Simulation summary

Formula, Case, Functional, Remark, Result
"Si(100)-(2×1), with one Cl on each dimer atom", "one impact of a neutral 50 eV Ar atom, incident along the normal, aimed at a point 0.1 Å from the highest atom, which is Cl, on a line that passes 0.10 Å from Cl 1.9 Å above the top and 0.67 Å from Si at the top, slab at 0 K", r2SCAN molecular dynamics, "one trajectory, not a mean", "Ar projectile depth at deepest penetration (from the topmost host atom, positive downward) -2.83 Å; nearest approach of the impinging particle to any chlorine atom 1.35 Å; nearest approach of the impinging particle to any silicon atom 3.05 Å; highest recoil energy among the slab's silicon atoms 21.14 eV; highest recoil energy among the slab's chlorine atoms 29.53 eV"
pristine (-111) facet of m-HfO2, "one impact of a neutral 25 eV Ar atom, incident along the normal, on a line that passes 0.80 Å from O 1.2 Å below the top and 1.59 Å from Hf 1.2 Å below the top, slab at 0 K", r2SCAN molecular dynamics, "one trajectory, not a mean", "Ar projectile depth at deepest penetration (from the topmost host atom, positive downward) 0.56 Å; nearest approach of the impinging particle to any hafnium atom 1.83 Å; nearest approach of the impinging particle to any oxygen atom 1.72 Å; highest recoil energy among the slab's oxygen atoms 7.31 eV; highest recoil energy among the slab's hafnium atoms 3.33 eV"
bare Cu(111) surface, "one impact of a neutral 25 eV Ar atom, incident perpendicular to a 0 K slab, targeted 0.1 Å from the uppermost Cu atom, undeflected path passing 0.10 Å from a top Cu atom and 1.36 Å from one 2.1 Å below the top", r2SCAN molecular dynamics, "one trajectory, not a mean", "Ar projectile depth at deepest penetration (from the topmost host atom, positive downward) -1.22 Å; nearest approach of the impinging particle to any copper atom 1.39 Å; highest recoil energy among the slab's copper atoms 18.47 eV"
rearranged form of amorphous SiO2 with F, "one impact of a neutral 25 eV Ar atom, incident along the normal, aimed at a point 0.1 Å from the middle of the widest gap between the top atoms, on a line that passes 1.84 Å from F 0.5 Å below the top and 1.56 Å from O 1.2 Å below the top, slab at 0 K", r2SCAN molecular dynamics, "one trajectory, not a mean; a learned potential made the glass", "Ar projectile depth at deepest penetration (from the topmost host atom, positive downward) 2.98 Å; nearest approach of the impinging particle to any fluorine atom 2.05 Å; nearest approach of the impinging particle to any oxygen atom 1.73 Å; nearest approach of the impinging particle to any silicon atom 1.98 Å"